Calculated properties

Ge3 Nb10 Sn3 (space group No. 42) by DFT (r2SCAN) => volume 17.9 Å³/atom